Computed values

According to r2SCAN+rVV10, a surface O atom (bonded to H and Si, and to Mg of the adsorbate; donating an H bond to Cl; level with the adsorbate-free surface's top heavy atom; one of 2 alike) beside the adsorbed product of the step Mg-O-H* + HfCl4 → Mg-O-HfCl3* + HCl (earlier: MgCp2 binds at O-H and loses Cp as CpH, then H2O replaces the grafted group's Cp with OH, releasing CpH) on (101)-oriented α-cristobalite SiO2 with a single-silanol surface concentration of 4.9 × 10¹⁴ cm⁻² (coverage = 0.61/nm2) (remark: the product may have lower forms) has a d_O-H of 0.97 Å, a d_O-Si of 1.65 Å, an O(surface)-Mg(adsorbate) bond distance of 2.20 Å and a H···Cl hydrogen-bond length (as donor) of 2.45 Å.